Simulation summary

* monoclinic Mg₃P₂O₈(011)/orthorhombic GeS(001) stack: r2SCAN+rVV10 with HSE06 band edges valence band discontinuity ΔE_v (positive if higher in Mg₃P₂O₈) -3.99 eV, conduction band discontinuity ΔE_c (positive if higher in Mg₃P₂O₈) 1.56 eV
* rhombohedral AlF₃(01-12)/HfO₂(001) (Pbca) stack: r2SCAN+rVV10 with HSE06 band edges valence band discontinuity ΔE_v (positive if higher in AlF₃) -3.32 eV, conduction band discontinuity ΔE_c (positive if higher in AlF₃) 1.42 eV
* tetragonal ZrO₂(100)/orthorhombic AlGaN₂(100) [wurtzite (11-20)] stack: r2SCAN+rVV10 with HSE06 band edges valence band discontinuity ΔE_v (positive if higher in ZrO₂) -1.93 eV, conduction band discontinuity ΔE_c (positive if higher in ZrO₂) -0.63 eV
* cubic BeSe(110)/tetragonal AlInAs₂(100) [zincblende (110)] stack: r2SCAN+rVV10 with HSE06 band edges valence band discontinuity ΔE_v (positive if higher in BeSe) -1.09 eV, conduction band discontinuity ΔE_c (positive if higher in BeSe) 0.84 eV
* cubic GaSb(110)/chalcopyrite CuAlTe₂(110) stack, coincidence cell 4: r2SCAN+rVV10 (remark: this method missed its lab check) valence band discontinuity ΔE_v (positive if higher in GaSb) 0.37 eV, conduction band discontinuity ΔE_c (positive if higher in GaSb) -0.89 eV
* tetragonal CdZnTe₂(112) [zincblende (110)]/chalcopyrite AgGaTe₂(110) stack, coincidence cell 2: r2SCAN+rVV10 with HSE06 band edges (remark: not checked against measurements) valence band discontinuity ΔE_v (positive if higher in CdZnTe₂) -0.20 eV, conduction band discontinuity ΔE_c (positive if higher in CdZnTe₂) 0.27 eV
* layered antiperovskite Na₄OI₂(001)/cubic FeSi(100) stack: r2SCAN+rVV10 with HSE06 band edges valence band discontinuity ΔE_v (positive if higher in Na₄OI₂) -1.30 eV, conduction band discontinuity ΔE_c (positive if higher in Na₄OI₂) 0.97 eV
* tetragonal FeF₂(101)/orthorhombic SnS(100) stack: r2SCAN+rVV10 with HSE06 band edges valence band discontinuity ΔE_v (positive if higher in FeF₂) -1.16 eV, conduction band discontinuity ΔE_c (positive if higher in FeF₂) 1.32 eV